Computed values

Ta3Al5 [Pmmm], -2% biaxial strain in the (001) plane | PET-OMat-S (machine-learned potential) | energy relative to the unstrained structure 8.861 meV per atom | avg. in-plane stress (+ = tension) -4.579 GPa
PZT 50/50 [Pmm2], (010) biaxial strain, ε_∥ = +2.4%, ε_⊥ = 0 | HSE06 hybrid DFT | calculated minimum vertical band gap 3.757 eV
zinc-blende GaAs [F-43m], +2% uniaxial strain along [110] | DFT (PBE) | energy relative to the unstrained structure 2.857 meV per atom | applied uniaxial stress (σ > 0 for tension) 1.896 GPa
ZrTaSi2 [P4/mmm] | MACE-MPA-0 (machine-learned potential) | volume 18 Å³/atom
VGe2Sb [R3m] | DFT (PBEsol) | cell parameter a 3.631 angstrom | lattice parameter c 20.12 angstrom | crystallographic density D_x 6.897 g/cm^3 | ⟨d_NN⟩ 2.571 angstrom
VTa2NbO8 [Cmm2], +2% equibiaxial strain in (001) | DFT (PBEsol) | calculated band gap E_g 0.0 eV
Sc3GaAs4 [P3m1], at the lattice parameters of In3GaAs4 | DFT (PBEsol) | G_VRH 9.03 GPa | Hill Young's modulus E_H 25.71 GPa | elastic tensor component C11 70.05 GPa | elastic tensor component C12 43.99 GPa | elastic tensor component C13 52.51 GPa
VSnSe4 [P2/m] | PBE+D3(BJ) | volume 22 Å³/atom